- BaPd2BiSb [No. 11]: HSE06 computed band gap 0.00 eV
- SrPuCl4 [C2/c]: HSE06 computed band gap 1.48 eV